First-principles data

We ran DFT-LDA on Cs4PtO4 (space group C2/m) (remark: doubtful: it includes the strain energy of another functional's geometry) and found that its formation enthalpy is -1.52 eV atom⁻¹.

When Li2Se2SbPS2 (space group Pm) is calculated with GGA-PBEsol, the formation enthalpy is -0.62 eV atom⁻¹.

When Pb3CaO4 (space group Cmmm) is calculated with MACE-MPA-0 (machine-learned potential), the formation enthalpy is -1.55 eV atom⁻¹.

We ran BEEF-vdW on Ta2W3Ga (space group Cmmm) and found that its formation enthalpy is 0.07 eV atom⁻¹.

We ran rVV10 on C6H23N3NiO7Te (space group P-1) and found that its formation enthalpy is -0.50 eV atom⁻¹.

When ScZr4In (space group Cmmm) is calculated with PET-MAD-S 1.6 (machine-learned potential), the formation enthalpy is -0.19 eV atom⁻¹.

When Sc4InGaC2 (space group R-3m) is calculated with PET-MAD-S 1.6 (machine-learned potential), the formation enthalpy is -0.69 eV atom⁻¹.

When TiTaNiGa5 (space group P4/mmm) is calculated with SevenNet-0 (machine-learned potential), the formation enthalpy is -0.24 eV atom⁻¹.

When Re3Si (space group Fm-3m) is calculated with optB86b-vdW, the formation enthalpy is 0.16 eV atom⁻¹. Measurements on Re3Si (phase not stated) find a formation enthalpy of -12.6 kcal/mol (298 K).

When GeZrO3 (space group R3m) is calculated with GGA-PBEsol (remark: doubtful: two programs disagree under PBEsol), the formation enthalpy is -2.52 eV atom⁻¹.

We ran DFT-LDA on KU2Te6 (space group Immm) (remark: doubtful: it includes the strain energy of another functional's geometry) and found that its formation enthalpy is -0.56 eV atom⁻¹.

We ran SevenNet-l3i5 (machine-learned potential) on CaCdCu4O6 (space group P21/m) and found that its formation enthalpy is -1.03 eV atom⁻¹.

When Fe3Au2 (space group P4/mmm) is calculated with rev-vdW-DF2 (remark: doubtful: it includes the strain energy of another functional's geometry), the formation enthalpy is 0.17 eV atom⁻¹.

When Sn2GeC5 (space group Amm2) is calculated with GGA-PBEsol, the formation enthalpy is 1.09 eV atom⁻¹.

When Zr3TaCr8 (space group R3m) is calculated with OFR2 (remark: doubtful: it includes the strain energy of another functional's geometry), the formation enthalpy is -0.01 eV atom⁻¹.

When Sc2Mg3Ge (space group Pm) is calculated with PET-OMat-S (machine-learned potential), the formation enthalpy is -0.17 eV atom⁻¹.

We ran GGA-PBEsol on RbInS2 (space group R-3m) and found that its formation enthalpy is -0.91 eV atom⁻¹.

When NbRh (space group Pmma) is calculated with PET-OMat-S (machine-learned potential), the formation enthalpy is -0.38 eV atom⁻¹.

We ran GGA-PBEsol on PbGeGa2F10 (space group C2) and found that its formation enthalpy is -2.41 eV atom⁻¹.

When CaInAlSe4 (space group I-4) is calculated with HSE06 hybrid DFT, the formation enthalpy is -1.19 eV atom⁻¹.

We ran SOGGA on ZnCu2GeSe4 (space group I-4) (remark: doubtful: it includes the strain energy of another functional's geometry) and found that its formation enthalpy is -0.30 eV atom⁻¹.

When ordered MgS0.8Te0.2 (space group I-4) is calculated with r2SCAN+rVV10 (remark: doubtful: it includes the strain energy of another functional's geometry), the formation enthalpy is -1.53 eV atom⁻¹.

When CsTaSb2O8 (space group C2/m) is calculated with HSE06 hybrid DFT, the formation enthalpy is -1.78 eV atom⁻¹.

When Mo2TiSe6 (space group C2/m) is calculated with SevenNet-0 (machine-learned potential) (remark: doubtful: it includes the strain energy of another functional's geometry), the formation enthalpy is -0.81 eV atom⁻¹.